Simulation summary

HgGaSbTe (R3m) / DFT (r2SCAN) / free path beyond which half of the heat is carried at 300 K by the Boltzmann equation in r2SCAN: 15.5 nm / share of the heat-carrying phonons' scattering that is by four-phonon collisions at 300 K by the Boltzmann equation in r2SCAN: 28.6 %
Tl2Cu2SnTe4 (Fmm2) / Boltzmann equation in r2SCAN+rVV10 / mean width of the phonons, as a share of their frequency, in r2SCAN with dispersion forces at 300 K: 10.5 %